Simulation summary

* HCOOH* decomposition to HCOO* + H* over Ir(211) in the presence of coadsorbed ethylcyclopentadienyl (EtCp) at 1.6 nm⁻², surface cell area 1.82 nm²: RPBE//rev-vdW-DF2 (remark: not checked against measurements) reaction energy E_rxn, non-interacting separate adsorbates -1.18 eV
* Ni in Fm-3m, Zn migration by the vacancy mechanism, path: the lowest for long-range travel, on Ni's site, paired with a vacancy of Ni: GGA-PBEsol (remark: the same calculation in RPBE missed its lab check) lowest principal value of the elastic dipole difference, saddle point minus orientation-averaged ground state (positive = expansive) -1.2 eV, ΔP_2 (ΔP_1 ≤ ΔP_2 ≤ ΔP_3), principal values of the saddle-point elastic dipole minus the orientation-averaged ground-state dipole, positive = expansive -0.1 eV, max. principal value of the migration dipole tensor, transition state minus orientational average of the ground state (> 0 for expansion) 8.2 eV
* reaction NiCp(NO)* → Ni(cyclo[CCHCHCHCH])(NO)* + H* on Ni-terminated δ-Ni2Si(100) (axes b < a < c) precovered with 7.6 H per nm², surface cell area 1.05 nm²: harmonic transition-state theory on optB88-vdW//rev-vdW-DF2 (remark: the same calculation in rev-vdW-DF2 missed its lab check on clean surfaces' barriers; the barrier may be too high, as the path starts above the reactants' lowest state; the layer rearranges into a higher form than its reference, and a lower one may exist; may be too fast, as any rise to the separated fragments isn't counted) log10 of the probability of reaction per impinging gas molecule at 300 °C, provided the layer does not block it 0.0
* Al3 Ru2 in No. 139, free-standing (110) nanofilm (thickness 0.87 nm), conduction along [1-10] at 300 K, 4 atomic planes thick: r²SCAN (remark: not checked against measurements) ballistic Landauer conductance per width 5.99 G₀/nm, conductance per unit cross-section in the ballistic limit 0.534 ×10¹⁵ S/m², ballistic conductance per unit area normalised by its bulk value 1.04, (σ/τ)/(σ/τ)_bulk at equal constant τ 0.713